Q: What does r²SCAN on HSE06 geometries give for a complex of N at the O position and B at the Si position in zircon-type hafnium silicate (Q = -1, S = 1/2, point group ~Cs)?
A: The net spin on all the B atoms is 0.00 electrons, the net spin on all the Hf atoms is 0.00 electrons, the net spin on all the N atoms is 0.86 electrons, the net spin on all the O atoms is 0.15 electrons and the net spin on all the Si atoms is 0.00 electrons.

Q: What does DD-PBE0 on HSE06 geometries give for a complex of Si at the B position and C at the B position in h-boron nitride (q = +1, S = 1/2, approximately C1 symmetry, experimental lattice)?
A: The net spin on all the B atoms is 0.08 electrons, the net spin on all the C atoms is 0.03 electrons, the net spin on all the N atoms is 0.32 electrons and the net spin on all the Si atoms is 0.57 electrons.

Task: estimate the DD-PBE0 on HSE06 geometries result for a complex of S at the O position and B at the Si position in α-quartz silica (P3221) (q = 0, S = 1/2, approximately C1 symmetry).
Answer: net spin on all the B atoms 0.00 electrons, net spin on all the O atoms 0.11 electrons, net spin on all the S atoms 0.89 electrons and net spin on all the Si atoms 0.01 electrons

Q: What does PBEsol on HSE06 geometries give for a complex of Mg at the Si position and B at the Si position in 4H-silicon carbide (4H host, spin-1/2 pair with charge -2 on two quasi-cubic silicon sites, roughly C1 symmetry)?
A: The net spin on all the B atoms is 0.00 electrons, the net spin on all the C atoms is 0.87 electrons, the net spin on all the Mg atoms is 0.06 electrons and the net spin on all the Si atoms is 0.07 electrons.

Task: estimate the HSE06 result for B on Mg's site next to N on O's site in MgO (Fm-3m) (charge +1, spin 1/2, about Cs symmetry) (remark: this charge is never the stable one).
Answer: net spin on all the B atoms -0.01 electrons, net spin on all the Mg atoms 0.03 electrons, net spin on all the N atoms 0.76 electrons and net spin on all the O atoms 0.22 electrons